| Formula | Symmetry | Case | Functional | Remark | Result |
|---|---|---|---|---|---|
| V7W | R-3m, No. 166 | - | r²SCAN | - | density ρ 8.19 g cm⁻³; E_compound − E_competing phases 9 meV/atom; cohesive energy E_c 5.11 eV per atom; electronic DOS g(E_F) 1.18 per eV per atom |
| ilmenite zinc metastannate | - | - | HSE | - | mean atomic volume 11.4 Å³/atom |
| RbNaS | P4/nmm | - | r2SCAN+rVV10 | - | formation enthalpy -1.30 eV per atom |
| SrZnBi2 | I4/mmm, No. 139 | (112) surface plane | GGA-PBEsol | - | workfunction 3.57 eV |
| ZnBe3O4 | I-42m, No. 121 | K_i | r²SCAN | - | change in total cell magnetisation on addition of one potassium atom 0.00 μ_B |
| hexagonal GST-147 | - | Mg_i | the study of a defect (r2SCAN+rVV10, against HSE06's band edges) | - | defect formation enthalpy at mid-gap E_F under the growth conditions most favourable to the defect 1.44 eV; interstitial formation energy at mid-gap (elemental reference) -0.47 eV |
| Zr31AgGa16 | Fmm2, No. 42 | - | r²SCAN | - | density ρ 6.91 g cm⁻³; E_compound − E_competing phases 26 meV/atom; cohesive energy E_c 5.18 eV per atom; electronic DOS g(E_F) 0.79 per eV per atom |
| Zr3InS | Cmcm, No. 63 | - | r²SCAN | - | magnetic moment per atom 0.00 μ_B/atom |
| NdCu4Si2 | P4_2/mnm, No. 136 | - | r²SCAN | - | formation enthalpy -0.35 eV per atom |
| La2Zn5Al | Amm2, No. 38 | - | GGA-PBEsol | - | magnetic moment per atom 0.00 μ_B/atom |
| FeCo6Ga3 | P21/m | - | r²SCAN | 31% if the elements aren't told apart | area fraction of the dominant facet family in the Wulff shape 22 % |
| Sr3Ga3SbSi2O14 | P321, No. 150 | - | r²SCAN | - | modulus of rigidity 50 GPa; Young's modulus 132 GPa |
| LiNiNbO4 | P4322 | - | HSE | - | mean atomic volume 11.0 Å³/atom |
| La4Pt3Te | Cmcm, No. 63 | - | r2SCAN+rVV10 | - | mean atomic volume 27.2 Å³/atom |
| Fe6CoGe | I4/mmm, No. 139 | - | r²SCAN | - | density ρ 8.09 g cm⁻³; E_compound − E_competing phases 36 meV/atom; cohesive energy E_c 4.64 eV per atom; electronic DOS g(E_F) 0.45 per eV per atom |
| Cd8Al8BiSb7Te8 | P1, No. 1 | - | HSEsol | - | formation enthalpy -0.37 eV per atom |
| Nb2Mo2AlC3 | P63/mmc | interstitial Mg | r²SCAN | for that concentration alone, with the framework broken | E_bind (single Mg interstitial) -0.94 eV |
| Zr5Se4 | I4/m, No. 87 | (110) surface plane | r²SCAN | - | specific surface energy 0.56 J/m2 |
| Mo31SiS64 | P-6m2 | - | HSE | - | theoretical band gap E_g 0.43 eV |
| Ca7MgF16 | Fm-3m, No. 225 | (100) surface plane | r²SCAN | - | specific surface energy 1.50 J/m2 |
| UAu2 | P6/mmm, No. 191 | - | r²SCAN | - | formation enthalpy -0.48 eV per atom |
| SrPdGa2 | Cmcm, No. 63 | (010) surface plane | r²SCAN | - | workfunction 2.29 eV |
| La8Sn5Bi | I-4, No. 82 | (100) surface plane | r2SCAN+rVV10 | - | specific surface energy 1.02 J/m2 |
| Sm3Bi5O12 | P1, No. 1 | - | HSE | - | density ρ 8.13 g cm⁻³; E_compound − E_competing phases 57 meV/atom |